First-principles data

Formula & Symmetry & System & Functional & Remark & Result \\
\hline
CdCl2 & R-3m & sheet, 1 layer & PET-OMAD-S+D3(BJ) (machine-learned potential) & - & E_f -1.10 eV/atom \\
BaMg2N2 & - & (110) thin film, ~11 Å thick, indexed on the ordered crystal's axes & PBE & - & density of states within about 0.2 eV of the Fermi energy 0.094 states/eV per atom \\
Pt4S2Se5Te & Cm & As substituting for S (site 1 of 2), 25% As & r2SCAN+rVV10 & - & density of states within about 0.4 eV of the Fermi energy 0.207 states/eV per atom \\
Si2GeSn & Cm & - & r2SCAN & - & E_f 0.12 eV/atom \\
HgMg3S2Se2 & P3m1 & (11-20) surface, 8.3 Å film & HSE06@PBE & - & electron affinity (EA) 3.70 eV \\
Ge5SiN8 & I-4 & neutral N vacancy (next to 3 Ge), 28-atom cell & LDA & - & M_tot per cell 0.999 Bohr magnetons; largest atomic spin magnetic moment 0.400 Bohr magnetons \\
beta-gallium sesquioxide (100) & C2/m & thickness t = 12.1 Å & MACE-MPA-0+D3(BJ) (machine-learned potential) & - & E_surf 0.73 J m⁻² \\
Cs2PbSnI4Br2 & Pmmm & - & PBEsol & doubtful: the cell and its end members may not have kept one structure & formation energy referenced to the P4/mmm phases of Cs2PbSnBr6 and Cs2PbSnI6 16.02 meV per atom \\